Calculated properties

* Bi₂Si₂O₇ (C2/m, no. 12): HSE06 theoretical band gap 3.50 eV
* titanium molybdenum carbide Ti₃MoC₄ (C2/m, no. 12), (010) face, film thickness 6.1 Å: r2SCAN average distance from each atom to its closest neighbor 2.033 angstrom, extent of the slab's atomic coordinates along the surface normal 4.596 angstrom, shortest interatomic distance 1.985 angstrom
* cubic BaFeO₃, point defect Co_Fe, 1 out of 7: r2SCAN cell parameter a 3.950 angstrom, ⟨d⟩ from the doped site to its 6 NNs 2.023 angstrom, relative change in mean atomic volume 0.809 %
* ZrMoTe4 (Cm), sheet, 2 layers: LDA (remark: doubtful: the average over energy may be far from the value at the Fermi level itself, and can even change the other way) DOS within ~0.2 eV of E_F 0.712 states/eV per atom
* Ru-Al compound RuAl₂ (I4/mmm, no. 139), (001) face, film thickness 16.8 Å: HSE06 electron work function 2.97 eV
* bridgmanite (MgSiO3) (Pnma), Se substituting for O (4-fold site), 1 in 24: DD-PBE0 theoretical widest gap in the density of states around E_F 6.801 eV, theoretical highest occupied to lowest unoccupied eigenvalue gap 6.801 eV; vs expt.: undoped MgSiO3 (enstatite, Pbca): band gap = 8.8 eV (300 K, normal-incidence specular reflectance)
* Pt2Pd5 (C2/m): r2SCAN+SOC DOS within ~0.2 eV of E_F 1.694 states/eV per atom
* ZrNbNiSi2 (C2/m): PBEsol mean atomic volume 14.8 Å³ per atom
* BaSeS (Cmcm, no. 63), 2D slab, 3-layer-thick film: r2SCAN+D3(BJ) valence band maximum below the vacuum level 4.76 eV
* Mo₂C (dimolybdenum carbide), (112̄0)-oriented film, roughly 10 angstroms thick: vdW-DF3-opt2 theoretical band gap 0.00 eV
* Hf₄TaSSe₉ (P1, no. 1), neutral point defect Ta_Hf (site 3 of 4), supercell of 30 atoms: mBEEF DOS within ~0.4 eV of E_F 0.225 states/eV per atom
* barium zinc selenide BaZnSe₂ (P4₂/m, no. 84): MGGAC electron effective mass m* 0.39 m0